DFT results

When an AgScP2S6 monolayer isostructural with monolayer CuInP2S6 (dipole-up state, relaxation started from a polar geometry) is calculated with HSE06 on r2SCAN+rVV10 geometries (remark: not checked against measurements; it has no polar well), the step in the planar-averaged electrostatic potential, upper vacuum minus lower is 0.001 V.